| Compound | Symmetry | Theory | DOS(EF) [per eV per atom] |
|---|---|---|---|
| AuPd12Mg3 | P4/mmm | DFT (r2SCAN) | 0.94 |
| Rh5Mg2GeSi2 | P4/mbm | DFT (r2SCAN) | 0.25 |
| Au3PdSr3 | C2/m | DFT (r2SCAN) | 0.37 |
| AgSrF6 | R-3m | DFT (r2SCAN) | 0.25 |
| Rh3RuTi4 | P4/mmm | DFT (r2SCAN) | 0.94 |
| NiCo3 | P-6m2 | DFT (r2SCAN) | 0.73 |
| CrHf3Te8 | R-3m | r2SCAN+rVV10 | 0.23 |
| AgMg2Sc | Cmcm | DFT (r2SCAN) | 0.67 |